Simulation summary

When the (100) facet of orthorhombic BaSr₂RhO₅ (Immm) (3.8 Å film) is calculated with r2SCAN meta-GGA, the electron affinity χ is 2.47 eV.
When a two-dimensional (2D) nanosheet of trigonal Li₂PdBr₆ (P3̄1m) (4 layers) is calculated with rVV10, the electron affinity χ is 6.06 eV.